DFT results

* LaTa2Ru3 (P4/mmm, tetragonal), neutral vacant La site, 24-atom supercell, elemental reference states: MS-PBEl (remark: doubtful: it includes the strain energy of another functional's geometry) E_f 2.33 eV
* PtAs (P-3m1, trigonal), neutral vacant As site, 36-atom cell, As-rich growth conditions: r²SCAN+SOC (remark: doubtful: it includes the strain energy of another functional's geometry) E_f 3.08 eV
* Ti3Hf2C2N3 (Imm2, orthorhombic), neutral vacant C site (next to 2 Hf and 4 Ti), 50-atom supercell, elemental reference states: DFT (r2SCAN) E_f 1.58 eV
* K2RuBr6 (C2/m, monoclinic), neutral vacant Br site (2-fold site), 36-atom supercell, elemental reference states: hybrid DFT (HSE06) (remark: doubtful: it includes the strain energy of another functional's geometry) E_f 1.24 eV
* Ta5Pd (P4/mmm), neutral He interstitial, 24-atom cell, from the pure elements: DFT-PBEsol E_f 3.32 eV
* TaTi3Si2Ge2 (Pmm2, orthorhombic), neutral vacant Si site (site 2 of 2), 32-atom supercell, elemental reference states: PET-OMAD-S (machine-learned potential) E_f 2.18 eV
* Sr3NbTi2O9 (P-3m1, trigonal), neutral vacant O site (next to 2 Ti), 30-atom supercell, elemental reference states: DFT (r2SCAN) E_f 6.59 eV
* Y2Cu3GaGe4 (P-4m2, tetragonal), neutral vacant Ge site (site 2 of 3), 30-atom supercell, elemental reference states: DFT (r2SCAN) E_f 0.63 eV
* Si3Ge2Sn (I-4m2), neutral Sn vacancy, 30-atom cell, from the pure elements: LAK (remark: doubtful: it includes the strain energy of another functional's geometry) E_f 0.90 eV
* trigonal K2GeF6, neutral vacant K site, 27-atom supercell, elemental reference states: vdW-DF-cx (remark: doubtful: it includes the strain energy of another functional's geometry) E_f 7.63 eV
* Ca3Y3AgS8 (R-3m), neutral Y vacancy, 30-atom cell, from the pure elements: DFT (r2SCAN) E_f 6.30 eV
* K2IrF6 (P-3m1, trigonal), neutral interstitial H atom, 27-atom supercell, elemental reference states: GAM (remark: doubtful: it includes the strain energy of another functional's geometry) E_f -0.40 eV
* YPt3P (Pm, monoclinic), neutral vacant Pt site (9-fold site), 30-atom supercell, elemental reference states: PET-OMAD-S (machine-learned potential) E_f 1.64 eV
* LaSe2 (C2/m, monoclinic), neutral vacant La site, 24-atom cell, Se-rich growth conditions: PET-MAD-S 1.6 (machine-learned potential) E_f 2.29 eV
* Ru2NiCu (P2/m, monoclinic), neutral vacant Cu site, 32-atom supercell, elemental reference states: DFT (r2SCAN) E_f 1.61 eV
* La3Cu4P4 (Immm, orthorhombic), neutral vacant Cu site (4-fold site), 33-atom supercell, elemental reference states: hybrid DFT (HSE06) (remark: doubtful: it includes the strain energy of another functional's geometry) E_f 0.18 eV
* Y6GaSb2 (P31m, trigonal), neutral Ga-on-Sb antisite defect, 27-atom supercell, elemental reference states: DFT-PBEsol E_f 1.39 eV
* Au5Ag4In3 (Cm, monoclinic), neutral vacant In site (next to 3 Ag, 5 Au and 4 In), 36-atom supercell, elemental reference states: DFT (r2SCAN) (remark: doubtful) E_f 0.62 eV
* Sr2ZnGa4Al3 (P-4m2, tetragonal), neutral Al-on-Ga antisite defect (site 1 of 3), 30-atom supercell, elemental reference states: r²SCAN+rVV10 E_f 0.28 eV
* Cd3Hg3S5Te (Cm, monoclinic), neutral Te-on-S antisite defect (site 3 of 3), 36-atom supercell, elemental reference states: DFT-PBEsol E_f 0.46 eV
* Pb2AsI (R3m, rhombohedral), neutral interstitial H atom, 28-atom supercell, elemental reference states: GAM (remark: doubtful: it includes the strain energy of another functional's geometry) E_f 0.72 eV
* ScAgP2O7 (C2), neutral O vacancy (site 3 of 4), 33-atom cell, from the pure elements: DFT-PBEsol E_f 4.22 eV
* YAu8Al4 (P-1, triclinic), neutral Au-on-Al antisite defect, 26-atom supercell, elemental reference states: DFT-PBEsol E_f 0.83 eV
* Sc6PtSe5 (C2/m, monoclinic), neutral vacant Se site (site 3 of 3), 36-atom supercell, elemental reference states: DFT (r2SCAN) E_f 4.63 eV
* RuAgBi2O6 (R3), neutral O vacancy (site 1 of 2), 30-atom cell, from the pure elements: DFT (r2SCAN) E_f 2.96 eV
* ScPtZn (P31m, trigonal), neutral vacant Zn site, 27-atom supercell, elemental reference states: DFT-PBEsol E_f 1.52 eV
* InAlSb2 (Pm, monoclinic), neutral vacant Al site (site 1 of 3), 48-atom supercell, elemental reference states: DFT (r2SCAN) (remark: doubtful) E_f 2.77 eV
* In5Ga3P8 (Cm, monoclinic), neutral interstitial O atom, 32-atom supercell, elemental reference states: r²SCAN+rVV10 (remark: doubtful: it includes the strain energy of another functional's geometry) E_f -1.79 eV
* SrIrZnGa (R3m, rhombohedral), neutral vacant Ir site, 32-atom supercell, elemental reference states: r²SCAN+rVV10 E_f 1.29 eV
* K2P3 (Fddd, orthorhombic), neutral K self-interstitial, 40-atom cell, P-rich growth conditions: DFT (LDA) (remark: doubtful: it includes the strain energy of another functional's geometry) E_f 1.55 eV
* EuAg4In8 (C2/m, monoclinic), neutral vacant In site (site 3 of 4), 26-atom supercell, elemental reference states: hybrid DFT (HSE06) (remark: doubtful: it includes the strain energy of another functional's geometry) E_f -0.03 eV
* GeSiC (P1, triclinic), neutral vacant Ge site (site 1 of 4), 48-atom supercell, elemental reference states: PET-OMAD-S (machine-learned potential) E_f -0.56 eV